Crystal, Case, Theory, Remark, Result
"Ge(100)-p(2×2) (clean, buckled dimers)", "Cl atom (in Cl3Si; bonded to Si; one of 3 alike) of the adsorbed product of the step SiCl3* → SiCl2* + Cl* (earlier: Si2Cl6 dissociates at its bond to SiCl3; SiCl3 = trichlorosilyl), θ = 0.78 nm⁻²", PBEsol ΔSCF on r2SCAN+rVV10 geometries, "its lab check passed, but had no case like this; the product may have lower forms", "Cl 2p3/2 core ionization energy (relative to the vacuum level of the surface with no adsorbate, calibrated using one experimental peak) 204.31 eV"
clean (0001) surface of ruthenium, "Cl atom (in Cl3Si; bonded to Si, and to Ru of the surface; one of 2 alike) of the adsorbed product of the step SiCl4 → SiCl3* + Cl*, θ = 0.99 nm⁻²", RPBE ΔSCF on r2SCAN+rVV10 geometries, not checked against measurements; the product may have lower forms, ΔBE(Cl 2p3/2) vs. Cl bonded to Si in SiCl4(g) (adsorbate-free surface work function Φ added) -2.55 eV
an O vacancy holding one H in amorphous Sn-Zn oxide (Sn:Zn = 1:1), "11 sampled sites that can trap electrons, Fermi level at the conduction band minimum", HSE06 (relaxed in HSE06), a learned potential made the glass; not checked against measurements, site fraction with stable q = +1 82 %; site fraction with stable q = -1 18 %
reaction Ni(Cp)* → Ni(cyclo[CCHCHCHCH])* + H* on Al-terminated NiAl(100), -, harmonic transition-state theory on r2SCAN+rVV10//rev-vdW-DF2, the same calculation in rev-vdW-DF2 missed its lab check on barriers, "log10(kf/s⁻¹) at 200 °C -2.1; log10(kf/s⁻¹) at 300 °C 0.5; log10(kf/s⁻¹) at 400 °C 2.3; log10 of the site-normalized backward rate constant in s⁻¹ at unit coverages, 300 °C 1.2"
α-cristobalite SiO2(101) with 4.9 Si-H per nm², "O atom (in HO2; bonded to O, and to Si of the surface) of reacted O2 (turned into HO2 (with H from the slab, on Si)), coverage 0.61 per nm²", r2SCAN ΔSCF on r2SCAN+rVV10 geometries, not checked against measurements; other products may be lower, initial-state O 1s chemical shift referenced to O bonded to 2 H atoms in the free H2O molecule 1.54 eV
ferroelectric Pca2_1 Hf0.5Zr0.5O2(001) film sandwiched between Mo(110) electrodes under short-circuit conditions, "8-cation-layer film, cation-ordered, strained bcc Mo electrodes matching the film, abrupt single domain, cubic fluorite taken as zero polarization, Ta in place of Mo in the top electrode's first plane, the top interface at the head of P", TASK on r2SCAN+rVV10 geometries, not checked against measurements, electric field in the film perpendicular to the interfaces (positive in the polarisation direction) -2.3 MV/cm
"SiHMe3 adsorbed on fluorinated bixbyite Y2O3(111), with 3.1 bridging F per nm²", "undissociated, 0.52 molecules/nm²", HSE06-D3//r2SCAN+rVV10, not checked against measurements, ΔE_ads (negative means binding) -1.14 eV
GaN(0001)–Al2SiO5 interface structure, N atom (bonded to 4 Ga at 1.89 to 2.04 Å; 1.9 Å from the defect's centre; 1.5 Å into the GaN from the interface at the Ga face (0001) of GaN) at a Ga dangling bond (backed by three N) (charge +1; 1.2 Å into the GaN from the interface at the Ga face (0001) of GaN) in a stack, r2SCAN ΔSCF on HSE06 geometries, atoms' shifts narrowly missed their lab check; one small model of the interface, N 1s BE shift (reference: mean line position inside defect-free GaN) 1.02 eV